| formula | space group | system | theory | remark | result |
|---|---|---|---|---|---|
| gas-phase abstraction Si(CH3)3(N(CH3)2) + CH3 → Si(CH3)3(N(CH2)(CH3)) + CH4 | - | - | ωB97M-V//ωB97X-D3(BJ) | - | reaction enthalpy at 298 K -61.6 kJ/mol; Gibbs energy of reaction at 100 °C and 1 bar -62.0 kJ/mol; Gibbs energy of reaction at 200 °C and 1 bar -62.1 kJ/mol; Gibbs energy of reaction at 300 °C and 1 bar -62.1 kJ/mol; Gibbs energy of reaction at 400 °C and 1 bar -62.1 kJ/mol |
| F on O's site in amorphous In-Ga-Zn oxide (In:Ga:Zn = 1:3:6) | - | at an O site originally bonded to Ga at 1.87 Å, Ga at 1.95 Å, Zn at 1.99 Å, Zn at 2.33 Å | HISS | a learned potential made the glass; not checked against measurements; one site in one model | transition level below conduction band (+1/-1) -0.18 eV |
| non-crystalline Si3N4 with 4.3 surface NH2 and 4.3 surface NH per square nanometer | - | reaction [C4H10O3Si]H* + HfCp(NMe2)3 → [C4H10O3Si]Hf(C5H5)(NMe2)2* + HNMe2 (HfCp(NMe2)3 = (cyclopentadienyl)tris(dimethylamido)hafnium) at a full inhibitor layer of butyltrihydroxysilane (bound by Si(nBu)(OH)3 + NH2* → SiC4H11O3* + NH3; 3.4 per nm²), less one molecule per cell,, 1.16 nm² slab cell, gas phase at 10 Pa | transition-state theory on ωB97M-V//r2SCAN+rVV10 | not checked against measurements; its edge-sharing tetrahedra may be unusually reactive; one patch of a glass that a learned potential made; the reference layer relaxed to a lower form; the slab has a lower form; with estimated vibrations | Arrhenius activation energy of the reaction from the adsorbed state (250 °C) 0.01 eV; log10 of the rate constant of the reaction from the adsorbed state in s⁻¹ (250 °C) 11.2; log10 of the reverse rate constant in s⁻¹ (250 °C) 5.3; log10 of the reaction probability per collision (250 °C) 0.0 |
| alpha-quartz SiO2 | - | sulfur on the oxygen site | r2SCAN with HSE06 band edges | - | zero phonon line (electron capture at charge +1) 6.12 eV; relaxation energy (electron capture at charge +1) 1.08 eV; mean phonon energy (electron capture at charge +1) 86 meV; lower bound on the Huang Rhys factor (electron capture at charge +1) 12.6; classical barrier to nonradiative capture (electron capture at charge +1) 5.88 eV; emission width at 300 K (electron capture at charge +1) 0.74 eV |
| gaseous TiCl4(NMe3) | - | name: tetrachloro(trimethylamine)titanium | ωB97M-V//ωB97X-D3(BJ) | not checked against measurements | vertical ionization energy 10.40 eV; adiabatic ionization energy (the cation is in loosely held pieces) 8.14 eV; vertical electron affinity 2.33 eV |
| Co | P63/mmc | freestanding nanowire (growth direction [0001], diameter 0.45 nm), 6 atoms/cell, 300 K, I ∥ wire axis | GGA-PBEsol | not checked against measurements | ballistic conductance (Fermi level shifted by -0.2 eV) 3.07 G₀; ballistic conductance (Fermi level shifted by -0.1 eV) 3.51 G₀; ballistic conductance (Fermi level shifted by +0.1 eV) 4.71 G₀; ballistic conductance (Fermi level shifted by +0.2 eV) 4.27 G₀ |
| the reaction Al(CH3)* → Al* + CH3* on Mo(110) | - | - | harmonic transition-state theory on RPBE//rev-vdW-DF2 | the saddle is mainly another motion than the bond's breaking | log10 of the forward rate constant in s⁻¹ (200 °C) 0.9; log10 of the forward rate constant in s⁻¹ (300 °C) 2.7; log10 of the forward rate constant in s⁻¹ (400 °C) 4.0; log10 of the backward rate constant in s⁻¹ (300 °C, per site at unit coverages) 7.0 |
| NH3 on a clean Si(111) slab with a (2×2) adatom–rest-atom structure | - | 0.65 intact molecules per nm² | RPA+rSE@PBEsol//r2SCAN+rVV10 | this method missed its lab check | adsorption energy (negative if bound) -0.89 eV |
| substitutional ruthenium on an zirconium site in a-Ru50Zr50 | - | average over sites | PBEsol on r2SCAN geometries | not checked against measurements; a learned potential made the glass; only 1 site gave a value; sites were chosen for an easy hop of the host's atom | binding energy to a neighbouring Zr vacancy (positive if they attract) -0.10 eV; barrier to hop into a neighbouring Zr vacancy 0.72 eV |
| monoclinic HfO2(001) with a bridging hydroxyl coverage of 7.6 OH/nm² | - | reaction O-H* + O-MoO2Cl* → (O)2MoO2* + HCl (later ligand exchange; following O-H* + MoO2Cl2 → O-MoO2Cl* + HCl; the grafted Mo is bonded to two O and one OH of the surface), periodic surface cell, 1.06 nm² | r2SCAN+rVV10 | the saddle covers only part of the step | zero-point correction to the activation barrier 0.00 eV |
| clean Ru(0001) surface | - | H2 adsorbed on a full inhibitor layer of hexafluoroacetylacetone (enol) (bound by Hhfac → C5HO2F6* + ½ H2; 2.5 per nm²), simulation cell cross-section 1.57 nm² | optB88-vdW//r2SCAN+rVV10 | r2SCAN+rVV10 missed its lab check on layers' densities and losses; the adsorbed molecule has a nearly broken bond | molecular adsorption energy (negative if bound) -0.16 eV |
| gaseous TaF5(py) | - | name: pentafluoro(pyridine)tantalum | B2GP-PLYP-D3(BJ)//ωB97X-D3(BJ) | not checked against measurements | vertical ionization energy 10.81 eV; adiabatic ionization energy 10.40 eV; vertical electron affinity 0.62 eV; adiabatic electron affinity 1.20 eV; anion vertical detachment energy 1.71 eV |
| LuNiSn | Pnma | r2SCAN-optimized geometry with lattice parameters b < a < c | r²SCAN | - | product ρλ of resistivity and mean free path (constant mean free path, along a) 19.5 ×10⁻¹⁶ Ω m²; product ρλ of resistivity and mean free path (constant mean free path, along b) 12.1 ×10⁻¹⁶ Ω m²; product ρλ of resistivity and mean free path (constant mean free path, along c) 24.0 ×10⁻¹⁶ Ω m²; product ρλ of resistivity and mean free path (constant mean free path, from the conductivity's mean over directions) 17.1 ×10⁻¹⁶ Ω m² |
| ZrO2 | P42/nmc | As on O's site | G₀W₀@r2SCAN + r2SCAN relaxation energies | the host's gap may be too narrow; not converged with the cell's size; not checked against measurements | transition level above valence band (+1/-1) 3.74 eV |
| fivefold-coordinated site on ScF3(100) | - | reaction Sc(OCH3)* + 2 F* → Sc vacancy + ScF2(OCH3)(g) at a top Sc atom (originally bonded to 5 F), 1.62 nm^2 surface supercell | HSE06-D3(BJ)//r2SCAN+rVV10 | not checked against measurements; the vacancy's form may be peculiar to r2SCAN+rVV10 | desorption energy of the etch product 5.88 eV |
| the gas-phase reaction ReI2 → ReI + I | - | - | a collision-limit estimate on ωB97M-V//PBE0-D3(BJ) | not checked against measurements; a ground state's spin is unsure | log10 of an upper bound on the high-pressure rate constant in s⁻¹ (200 °C) -18.3; log10 of an upper bound on the high-pressure rate constant in s⁻¹ (300 °C) -12.2; log10 of an upper bound on the high-pressure rate constant in s⁻¹ (400 °C) -7.9 |